Simulation summary

## clean Si(001)-2×1, reaction S (adatom) + Si (top layer) → S (top layer) + Si (adatom) (incorporation of an adatom), 2.36 nm² cell
rev-vdW-DF2//r²SCAN+rVV10 results
remark: not checked against measurements
incorporation energy (negative if favourable): 0.42 eV

## InMe3 adsorbed on 4H-SiC(0001), with one H on each top Si atom, molecular adsorbate, areal density 1.02 nm⁻²
r²SCAN+rVV10 results
E$_{def}$(surface): 0.01 eV
adsorbate deformation energy: 0.02 eV
interaction term of the adsorption energy, with adsorbate and surface in their deformed geometries: -0.44 eV
nonlocal dispersion contribution to the adsorption energy: -0.30 eV

## beta-Si$_{3}$N$_{4}$, point defect $\mathrm{Mg_{i}}$, q = +2, defect density 1×10²⁰ cm⁻³, without phonon-carrier scattering, orientational average
HSE06 (partly with r²SCAN force constants) + T-matrix and Boltzmann transport results
remark: the same calculation in r2SCAN missed its lab check on dopants that give free carriers; the defect's scattering is probably a little low; this method makes the pure crystal's conductivity far too high; rough, as an atom is too loosely held to be harmonic
lattice contribution to thermal conductivity at 300 K including boundary scattering with L$_{b}$ = 20 nm: 22.0 W/(m·K)
lattice contribution to thermal conductivity at 300 K including boundary scattering with L$_{b}$ = 100 nm: 51.3 W/(m·K)
lattice contribution to thermal conductivity at 300 K including boundary scattering with L$_{b}$ = 1000 nm: 100 W/(m·K)

## the gas-phase ion-pair formation e⁻ + V(NH2)4 → V(NH2)3⁺ + NH2⁻ + e⁻
r²SCAN-D4//ωB97X-D3(BJ) results
remark: not checked against measurements
thermodynamic threshold (T = 0 K): 9.49 eV

## cubic BiPtSe (P2$_{1}$3, No. 198), r2SCAN-relaxed structure
hybrid DFT (HSE06) results
mean Fermi velocity v$_{F}$: 5.60 ×10⁵ m/s

## reactant complex of the gas-phase reaction CoCp(CO) + SiH(OSiH3)3 → CoH(Si(OSiH3)3)Cp(CO), triplet; second reactant: a molecular model of a hydride; surface modeled: silica
ωB97X-D3(BJ) results
S − S(separated reactants) at 298 K and 1 bar: -189.9 J/(mol K)
r_Co–Si (extra reactant–reactant bond): 2.96 Å
Mayer bond order of the additional Co–Si bond between the two reactants: 0.17
r_Co–H (extra reactant–reactant bond): 1.90 Å
Mayer bond order of the additional Co–H bond between the two reactants: 0.17
Hirshfeld charge of the first reactant fragment: -0.09 e

## hexagonal Co (P6$_{3}$/mmc, No. 194), relaxed [2$\bar{1}$$\bar{1}$0] tensile loading at a fixed hydrostatic pressure of −2 GPa, stress and strain measured from equilibrium at that pressure
DFT (PBEsol) results
d$_{min}$(Co–Co) at peak stress (neighbor pairs of the unstrained lattice): 2.43 Å
max. Co-Co interatomic distance at max. stress (zero-strain neighbor list): 2.67 Å

## tetragonal ZrO$_{2}$:C (P42/nmc, C at 3.12% of cations), fully relaxed, single Zr$_{31}$CO$_{64}$ SQS
DFT-LDA results
remark: not checked against measurements
shortest pseudocubic lattice parameter: 5.036 Å
length of the middle pseudocubic axis: 5.037 Å
long-axis lattice parameter of the pseudocubic cell: 5.099 Å

## breaking of the Hf-O bond by HCl(aq) in hafnium silicate modeled as the cluster HfF$_{3}$-OSi(OH)$_{3}$, 3 additional explicit water molecules, 1 M preassociated etchant, incoming ligand binds to the metal first
LC-ωPBE-D3(BJ)/SMD//B3LYP-D4 results
remark: this method missed its lab check; the change with temperature is unreliable; the metal has fewer neighbors than in many solids, so may react far more easily than its film; the metal may hold too few waters; ωB97M-V's barriers on metals are below measured ones; forms with a further bridge, which can be much lower, were left out
log₁₀(k$_{TST}$/s⁻¹) per bond (80 °C, [preassociated etchant] = 1 M): 8.5

## subsurface B interstitial in Ta(110), 1.6 B/nm², most stable site at a depth of 2.15–4.3 Å
rev-vdW-DF2 results
remark: this method missed its lab check on pure metals
E$_{abs}$ = E(host + B) − E(host) − [E(BH$_{3}$, gas) − 3/2 E(H$_{2}$, gas)]: -0.96 eV
energy relative to the adsorbed state B*: 0.11 eV

## a free-standing (110) film of 8 cation layers cut from polar orthorhombic (Pca21) ZrO2, polar axis c, with 1 HCl taken up on each face per 37 Å² cell
r²SCAN+rVV10 results
remark: not checked against measurements; sensitive to the arrangement of H
magnitude of the vacuum-level step across the film: 0.00 eV
ionisation potential shift relative to the clean slab (measured from the bulk valence band maximum, averaged over the two faces): 1.93 eV

## surface reaction Mo(OH)_ads → MoO_ads + H_ads on single-crystal Mo(111)
RPBE//rev-vdW-DF2 results
barrier height from the adsorbed reactant to the transition state: 1.04 eV

## a free-standing (001) film of 6 cation layers cut from polar orthorhombic (Pca21) HfO2, polar axis c, 1×2 cell, with 2 × (OH⁻ added on the positive face and H⁺ added on the negative face), doped with 2 Dy for Hf and 1 O vacancy per 52 Å² cell, dopants in the middle layers
r²SCAN+rVV10 results
remark: not checked against measurements; the doped film is only metastable; sensitive to the arrangement of H; the k-mesh can miss a band edge; 4f levels left out
ionization potential of the positively poled surface: 6.65 eV
E$_{vac}$ − E$_{VBM}$ at the negative polar surface: 7.05 eV
EA (positive polar face): 2.36 eV
EA (negative polar face): 2.75 eV
theoretical energy gap (counting any surface states): 4.30 eV

## non-crystalline In–Ga–Zn oxide with [In]:[Ga]:[Zn] = 3:1:1, O atom (neighbours Zn at 1.90 Å (which has 4 O), Zn at 1.91 Å (5 O), In at 2.01 Å (4 O); 1.8 Å from the defect) at an O vacancy holding one H (charge -1; as H on metal; the missing O was bonded to 2 In and 2 Zn; nearest metals Ga at 1.6 Å, In at 1.6 Å, Zn at 2.1 Å, Ga at 3.2 Å and Zn at 3.4 Å)
HSE06 ΔSCF on r²SCAN geometries results
remark: not checked against measurements; a learned potential made the glass; it may ionize in a larger cell; metals trap two of the electrons, and in HSE06 such forms are almost never as stable as charge +1; without the cell's charged background, about 0.2 eV higher per unit of positive charge
ΔE$_{B}$(O 1s) with respect to the pristine-film O average: -1.44 eV

## an extra Al atom in amorphous Zn2SiO4, charge +1, mean over cells
r²SCAN+rVV10 on r²SCAN geometries results
remark: not checked against measurements; a learned potential made the glass; charge or spin leaves the guest in some cells
energy barrier to migrate 10 Å from the most stable site: 3.75 eV

## reaction H2* → 2 H* on Si-terminated ZrSi2(021) (axes c < a < b)
r²SCAN+rVV10//rev-vdW-DF2 results
remark: not checked against measurements
reaction energy for separately adsorbed reactants and products: -1.15 eV

## the reaction NH3* + O* → NH2* + OH* on Al-terminated Al3Ti(110)
harmonic transition-state theory on RPBE//rev-vdW-DF2 results
remark: the barrier may be too low, as DFT didn't follow the whole path
log10 of the site-normalized forward rate constant in s⁻¹ at unit coverages, 200 °C: 2.1
log10 of the site-normalized forward rate constant in s⁻¹ at unit coverages, 300 °C: 3.7
log10 of the site-normalized forward rate constant in s⁻¹ at unit coverages, 400 °C: 4.8
300 °C reverse rate constant per site at unit coverages, log10(k/s⁻¹): 6.9

## reaction AlCpCl* → Al(Cp)* + Cl* on Al-terminated Al3Ta(110)
optB88-vdW//rev-vdW-DF2 results
remark: this method puts whole depositions too far uphill
reaction energy for separately adsorbed reactants and products: 0.36 eV

## zinc-blende GeSi (F-43m), Na on Si's site
r²SCAN with HSE06 band edges results
trap level E$_{t}$ − E$_{v}$ (0/2-): 0.79 eV
trap depth E$_{c}$ − E$_{t}$ (0/2-): 0.30 eV

## bare RuAl(110) surface, surface Ru atom (bonded to 6 Al and 4 Ru, and to F of the adsorbate; 0.1 Å above the adsorbate-free surface's top heavy atom; one of 3 alike) beside reacted WF6 (split into F4W (on Al and Ru) and 2 × F (on Al and Ru)), 1.00 nm⁻² coverage
r²SCAN ΔSCF on r²SCAN+rVV10 geometries results
remark: its lab check passed, but had no case like this; its calibration, in a metal, may not carry over; other products may be lower
Ru 3d5/2 binding energy (referenced to the Fermi level, calibrated to one measured line): 278.63 eV

## a-Si$_{2}$N$_{2}$O with NH$_{2}$, OH and NH surface densities of 1.7, 3.4 and 3.4 nm⁻², reaction N-H* + SiCl4 → N-SiCl3* + HCl, 1.18 nm² slab cell, gas phase at 10 Pa
transition-state theory on rev-vdW-DF2//r²SCAN+rVV10 results
remark: this method missed its lab check on sticking probabilities; its edge-sharing tetrahedra may be unusually reactive; one patch of a glass that a learned potential made; the slab has a lower form
log10(k/s⁻¹) from the adsorbed state at 250 °C: 6.2

## bare (100)-oriented TiN relative to amorphous Si$_{3}$N$_{4}$ with surface group densities of 4.3 nm⁻² for NH$_{2}$ and 4.3 nm⁻² for NH, initial uptake of tricarbonyl(trimethylenemethane)ruthenium after the inhibitor aniline (100 Pa; a layer with a one-molecule gap in each cell wherever it stays), p$_{precursor}$ = 10 Pa
transition-state theory on r²SCAN+rVV10 (no better than guessing on published processes) results
remark: this method missed its lab check on sticking probabilities; first steps on ideal surfaces, not a film's selectivity; one patch of a glass that a learned potential made; the limits are for a further step that takes 1 s or no time; the slab has a lower form; this approach missed its lab check on selectivity; uptake on TiN(100) is rough
lower bound on log10 of the TiN(100):Si$_{3}$N$_{4}$ uptake-rate ratio at 150 °C: -9.2
lower bound on log10 of the TiN(100):Si$_{3}$N$_{4}$ uptake-rate ratio at 250 °C: -9.9
lower bound on log10 of the TiN(100):Si$_{3}$N$_{4}$ uptake-rate ratio at 350 °C: -10.4
upper bound on log10(r_TiN(100)/r_Si$_{3}$N$_{4}$) at 150 °C: 4.9
upper bound on log10(r_TiN(100)/r_Si$_{3}$N$_{4}$) at 250 °C: 5.3
upper bound on log10(r_TiN(100)/r_Si$_{3}$N$_{4}$) at 350 °C: 4.1

## amorphous phase of AlN, one Ar atom, lowest-energy interstitial site of one cell, centre 2.49 Å from the nearest pristine host atom, shortest contact with the host Ar···Al 2.58 Å, static configuration
r²SCAN+rVV10 results
remark: a learned potential made the glass
Bader effective charge of argon: -0.12 e
greatest distance moved by any atom of the glass: 0.15 Å
E$_{strain}$ (glass): 0.21 eV

## the reaction SiIN(C(CH3)(NCH3))(CH3)* → SiN(C(CH3)(NCH3))(CH3)* + I* on Ru/Si-terminated CsCl-type RuSi(110)
rev-vdW-DF2 results
remark: the surface itself rearranges
transition-state Si–I bond length for the bond being broken: 2.91 Å
absolute value of the transition-state imaginary frequency, frozen slab: 41 cm-1
q$_{Bader}$(ads) at the TS: -0.07 e
change in forward activation energy on including zero-point energy: -0.01 eV